Computed values

GaN(0001) carrying 3 F per 4 outermost Ga, recoil ejection of F from the surface, kick along the outward normal to the F atom, which has 1 F-Ga bond to the surface and is outermost, 1.05 nm² cell at 0 K, one trajectory after a recoil of 5.735 eV; r²SCAN molecular dynamics; rise of the F (at 7.38 fs): 0.53 Å; rise of the F (at 16.32 fs): 1.06 Å; rise of the F (at 25.64 fs): 1.50 Å; rise of the F (at 39.69 fs): 2.03 Å; rise of the F (at 56.3 fs): 2.55 Å
fluorinated monoclinic HfO₂(1̄11) with 18.3 × 10¹⁴ F atoms/cm², recoil ejection of F from the surface, kick along the outward normal to the F atom, which has 1 F-Hf bond to the surface and is outermost, 1.31 nm² cell at 0 K, one trajectory after a recoil of 7.656 eV; r²SCAN molecular dynamics; rise of the F (at 6.35 fs): 0.54 Å; rise of the F (at 13.81 fs): 1.07 Å; rise of the F (at 21.24 fs): 1.51 Å; rise of the F (at 31.92 fs): 2.03 Å; rise of the F (at 44.6 fs): 2.56 Å; rise of the F (at 58.98 fs): 3.08 Å
single-layer MoS₂ loaded with 2.9 nm⁻² of added F, recoil ejection of F from the surface, kick along the outward normal to the F atom, which has 1 F-Mo bond to the surface and is outermost, 1.40 nm² cell at 0 K, one trajectory after a recoil of 5.591 eV; r²SCAN molecular dynamics; rise of the F (at 7.44 fs): 0.53 Å; rise of the F (at 16.35 fs): 1.06 Å; rise of the F (at 27.52 fs): 1.57 Å; rise of the F (at 41.04 fs): 2.07 Å; rise of the F (at 56.3 fs): 2.56 Å